First-principles data

| Crystal | Case | Functional | Remark | Result |
|---|---|---|---|---|
| monoclinic zirconia | complex of zirconium-site lanthanum and zirconium-site niobium, charge +1, spin 1/2, about C1 symmetry, nucleus: Nb with 7 O at 1.87 to 2.30 Å, part of the defect, 4.65 Å from the atom with the most spin | DD-PBE0 on HSE06 geometries | not checked against measurements; a lower, rearranged state exists; the sign means little, as η is near 1 | CQ(⁹³Nb) -76.6 MHz |
| aqueous cleavage of the Si-Sb bond of SiH2(OH)-SbH2 (a cluster model of antimony-doped silicon) by water (helped by NH3) | 3 further explicit waters, etchant at 1 mol/L, associative path | ωB97M-V/SMD//B3LYP-D4 | this method missed its lab check; the change with temperature is unreliable | overall free-energy barrier ΔG‡ (80 °C, largest climb from the reactants or any earlier minimum) 65.8 kJ mol⁻¹; log10 of the pseudo-first-order Eyring rate constant per bond in s⁻¹ at 80 °C and 1 mol/L etchant 3.1 |